DFT results

Chlorine at the oxygen position (Cl_O) in lithium niobate-type ZnGeO3 was studied in r2SCAN with HSE06 band edges, where its (1+/0) charge transition level above the VBM equals 3.67 eV and its (1+/0) charge transition level below the CBM equals 0.01 eV.
A zirconium vacancy defect (Vac_Zr) in antipolar orthorhombic ZrO2 (in the growth limit that most favours this defect) was studied in r2SCAN with HSE06 band edges (remark: further charges may be stable), where its midgap formation energy equals 3.17 eV.
Within r2SCAN meta-GGA, Co/Mn site exchange in Mn2CoAl (space group F-43m, No. 216) (charge: 0) is found to have an antisite pair formation energy (nearby sites) of 0.22 eV.
Within r2SCAN meta-GGA, sillenite-type Bi12GeO20(310) (top layer Bi (out of Bi2O3), then half a plane of O, 3 O, half a plane of O, O, BiO3 (out of Bi2O3) and BiO) is found to have an isotropic part of the surface stress tensor (positive for tension) of 0.2 N/m.
Within r2SCAN meta-GGA, Y2Ni2Sn(001) (space group Immm, No. 71) (top layer Y, then Ni2Sn) is found to have a work function φ of 2.33 eV.
Within DD-RSH-CAM, an oxygen vacancy defect (Vac_O) in o'-P2O5 (8d: 0.13, 0.0, 0.29) is found to have a (2+/0) charge transition level above the VBM of 4.87 eV, a (2+/0) charge transition level below the CBM of 5.35 eV, a (0/2-) charge transition level above the VBM of 6.95 eV and a (0/2-) charge transition level below the CBM of 3.28 eV.
Within r2SCAN meta-GGA, LuNi4Cd(110) (space group F-43m, No. 216) (top layer half a plane of Ni, then LuNi2Cd) is found to have a work function φ of 4.14 eV.
Within HSE06 hybrid DFT, phosphorus at the silicon position next to nitrogen at an interstitial site (P_Si–N_i) in 4H-SiC is found to have a (2+/1+) charge transition level above the VBM of 0.21 eV, a (2+/1+) charge transition level below the CBM of 2.93 eV, a (1+/0) charge transition level above the VBM of 1.52 eV and a (1+/0) charge transition level below the CBM of 1.62 eV.
Within r2SCAN meta-GGA, a self-trapped hole (STH) in ZnO (space group F-43m, No. 216) (remark: no self-trapped carrier was found) is found to have a trapping energy E_trap of 0.00 eV.
In2GeS4(201) (space group C2/m, No. 12) (top layer S, then S and In, from the bulk band edges) was studied in HSE06 hybrid DFT, where its ionisation energy equals 5.43 eV.
Within r2SCAN meta-GGA, Pd3PtS4(121) (space group P42/m, No. 84) (top layer S, then S and Pt) is found to have a calculated energy gap at the surface of 0.18 eV.
Within r2SCAN meta-GGA, a neutral In vacancy in InS (space group Pnnm) (In-rich) is found to have a ΔEf of 3.92 eV.
Within r2SCAN+rVV10 with HSE06 band edges, oxygen at the arsenic position (O_As) in MgZnSn2As4 (space group I-4, No. 82) (remark: further charges may be stable) is found to have a (1+/1-) charge transition level above the VBM of 0.57 eV and a (1+/1-) charge transition level below the CBM of 0.40 eV.
The (001) surface of MnSi4P4 (space group P1) (ending in P over Si, P and Mn) was studied in r2SCAN meta-GGA, where its work function φ equals 5.11 eV.
Nitrogen at the oxygen position (N_O) in KNb3O8 (space group Cmcm, No. 63) (Wyckoff position 4c at (0, 0.28, 0.25)) was studied in r2SCAN with HSE06 band edges, where its (1+/0) charge transition level above the VBM equals 1.09 eV, its (1+/0) charge transition level below the CBM equals 3.03 eV, its (0/1-) charge transition level above the VBM equals 1.55 eV and its (0/1-) charge transition level below the CBM equals 2.57 eV.
Within r2SCAN with HSE06 band edges, N on Te's site in Cu2Al2TeS3 (space group C2) (remark: further charges may be stable) is found to have a (0/1-) charge transition level above the VBM of 0.53 eV and a (0/1-) charge transition level below the CBM of 1.85 eV.
Interstitial H in Zn2Si2SbAs3 (space group C2) (in the growth that favours it most) was studied in r2SCAN with HSE06 band edges, where its E_f(q = +1, EF = E_VBM) equals 1.17 eV and its E_f(q = -1, EF = E_VBM) equals 2.34 eV.
Within r2SCAN+rVV10, Ni2CuBi4 (space group Cmcm) is found to have a repeat distance per layer in the bulk of 6.36 Å and a nearest atom-pair distance across the interlayer gap of 3.59 Å.
Within HSE06 hybrid DFT, Al on Ga's site next to a vacancy of In in InGaZnO4 (space group P2/m) (an ordered alloy) (remark: the host may rearrange around Al_Ga–v_In(0); Al_Ga–v_In can rearrange into a lower defect; the host may rearrange around v_In(0)) is found to have an Eb for (Al_Ga-Vac_In)⁰ formed from Al_Ga⁰ + Vac_In⁰ (isolated defects minus complex) of 0.05 eV.
Within HSE06 hybrid DFT, diffusion of interstitial cobalt in bulk 2H-WSe2 (+1 charge state, unpaired electrons: 2) (remark: this method missed its lab check) is found to have a ΔEm for migration in the (0 0 1) plane of 0.60 eV.
The (10-10) surface of ZnMnS2 (space group P3m1) (ending in MnS over ZnS, from the bulk band edges) was studied in HSE06 hybrid DFT, where its conduction band minimum below the vacuum level equals 3.18 eV.
Within HSE06 hybrid DFT, Rb2LiLa(BO3)2(010) (space group P21/c, No. 14) (top layer 2 O, then B, from the bulk band edges) is found to have a conduction band minimum below the vacuum level of 0.58 eV.
Within r2SCAN meta-GGA, Sc6MgIn(101) (space group P4/mmm, No. 123) (top layer ScMg, then 2 Sc) is found to have a work function φ of 3.20 eV.
A native arsenic interstitial (As_i) in LaAsO4 (space group I41/a, No. 88) was studied in r2SCAN with HSE06 band edges, where its (1+/1-) charge transition level above the VBM equals 3.83 eV, its (1+/1-) charge transition level below the CBM equals 2.44 eV, its (1-/3-) charge transition level above the VBM equals 4.56 eV and its (1-/3-) charge transition level below the CBM equals 1.72 eV.
ordered Cd0.25Zn0.75O(100) (space group Pmn21, No. 31) (top layer O, then 2 Zn, from the bulk band edges) was studied in HSE06 hybrid DFT, where its ionisation energy equals 7.22 eV.
The (01-12) surface of MnPtF6 (space group R-3) (ending in F over 2 F) was studied in r2SCAN+U, where its lowest empty surface level below the bottom of the conduction band equals 0.12 eV and its isotropic part of the surface stress tensor (positive for tension) equals 0.4 N/m.
Within r2SCAN with HSE06 band edges, Li on Zn's site in MgZn7O8 (space group P3m1) (site 1b at 1/3 2/3 0.5) (remark: further charges may be stable) is found to have a (0/1-) charge transition level above the VBM of 0.54 eV and a (0/1-) charge transition level below the CBM of 2.28 eV.
Mn5Ga2B2(001) (space group Cmce, No. 64) (top layer MnGa2, then B and, on the other side, top layer B, then 2 Mn) was studied in r2SCAN meta-GGA, where its mean surface excess energy per unit area equals 2.06 J/m^2 and its mean tensile surface stress averaged over in-plane directions equals 1.3 N/m.
Within HSE06 hybrid DFT, Na on Ba's site in Ba(PF6)F (space group P-1) (remark: further charges may be stable) is found to have a (0/1-) charge transition level above the VBM of 1.46 eV and a (0/1-) charge transition level below the CBM of 7.22 eV.
O vacancy in Pd(IO3)2 (space group Pbca) (site 8c at 0.18 -0.01 0.45, in equilibrium with the phases into which the crystal would decompose) was studied in r2SCAN+rVV10 with HSE06 band edges, where its midgap formation energy equals 0.92 eV.
BaDy2PdO5(100) (space group P4/mbm, No. 127) (top layer Dy, then 2 O, from the bulk band edges) was studied in r2SCAN meta-GGA (remark: 4f levels left out), where its ionisation energy equals 3.12 eV.
A dilute Au solute in TiFeP (space group Pnma) was studied in r2SCAN meta-GGA (remark: it replaces P; with a chemical potential of -2.33 eV for the replaced atom), where its E_sol relative to the pure solute element equals 1.18 eV.